Simulation summary

the reaction PhEt* + O* → cyclo[C(CHCH3)CHCHCHCHCH]* + OH* on Mo(110) (PhEt: ethylbenzene) was studied in RPBE//rev-vdW-DF2 (remark: not checked against measurements), where its reaction energy relative to isolated adsorbed species, without coadsorbate interactions equals 0.80 eV. Within HISS, vacant O site near the boundary between non-crystalline Al2O3 and non-crystalline InGa3Zn2O8 (2.8 Å deep in the a-InGa3Zn2O8 layer measured from interface 2, bonded to 3 Ga and 1 Zn) (remark: one site in one model; a metastable level in HSE06; the glass itself may hold the carrier; the same calculation in HSE06 missed its lab check) is found to have a (+1/0) charge transition level above the VBM of amorphous InGa3Zn2O8 of 2.97 eV. an O vacancy with added 2 F near the interface of amorphous Al2O3 on amorphous InGaZnO4 (1.6 Å into the amorphous InGaZnO4 from interface 2) was studied in DFT-r2SCAN (remark: one site in one model; not checked against measurements), where its binding energy of 2 F relative to free atoms (positive = bound), in charge state 0 before and after equals 9.34 eV. Within LDA on r2SCAN+rVV10 geometries, a free-standing (111) film of 5 cation layers cut from monoclinic (P21/c) Hf0.5Zr0.5O2 (Hf and Zr in alternate planes, with 5 H2O taken up on each face per 49 Å² cell) (remark: not checked against measurements; some molecules are loosely bound and turn easily; sensitive to the arrangement of H) is found to have an abs(E_vac(top face) − E_vac(bottom face)) of 0.09 eV. Within DFT-r2SCAN, an O atom (bonded to 1 In and 3 Zn at 1.97 to 2.16 Å) (the higher in coupling of 2 such) in amorphous indium zinc oxide with an atomic In:Zn ratio of 1:3 (non-defective cell, melt-quench realization 3) (remark: such values missed their lab check; a learned potential made the glass) is found to have a nuclear quadrupole coupling constant C_Q of ¹⁷O of -1.21 MHz and an electric-field-gradient (EFG) asymmetry η of 0.50. The reaction [C6H6N]* + Ru(EtCp)2 → EtCp* + [C6H6N]Ru(EtCp) (Ru(EtCp)2 = bis(ethylcyclopentadienyl)ruthenium) at a full inhibitor layer of aniline (bound by aniline + OH* → C6H6N* + H2O; 4.2 per nm²) on Cu2O(100) with 5.6×10¹⁴ cm⁻² bridging OH (copper native oxide model) (10 Pa gas pressure, 1.43 nm² cell) was studied in transition-state theory on HSE06-D3(BJ)//r2SCAN+rVV10 (remark: not checked against measurements; a surface atom is drawn up, over an unknown barrier; from a constrained structure, not a true saddle; with estimated vibrations), where its log10 of the forward rate constant from the adsorbed state (s⁻¹) at 250 °C equals -44.5. P42/nmc tetragonal ZrO2, Sc on 6.25% of cation sites, compensating O vacancies on 1.56% of O sites (lattice-matched to the polar phase's (001) plane under +1% biaxial strain, own minimum-energy orientation, cation disorder from a single Zr30Sc2O63 SQS) was studied in DFT-PBEsol (remark: not checked against measurements), where its shortest axis of the pseudocubic unit cell equals 5.038 Å, its intermediate pseudocubic lattice constant equals 5.100 Å and its longest pseudocubic lattice parameter equals 5.299 Å. Within r2SCAN+rVV10, a surface N atom (bonded to Si, and to Mo of the adsorbate; accepting an H bond from N; level with the adsorbate-free surface's top heavy atom) beside the adsorbed product of the step N-MoCl4* + N2H4 → N-MoCl3(NHNH2)* + HCl (earlier: MoCl5 binds at N-H and loses Cl as HCl) on β-Si3N4(0001) slab terminated by 6.0 NH2 and 6.0 NH per square nanometer of surface (surface concentration Γ = 0.67 nm⁻²) (remark: the product may have lower forms) is found to have a N-Si bond distance of 1.73 Å, a N–Mo bond length to the adsorbate of 1.76 Å and a H···A distance as acceptor A in N–H···A of 1.75 Å.